DFT results

rVV10+SOC predicts that Mo4S5Se3 [P3m1] has a calculated energy band gap of 0.34 eV.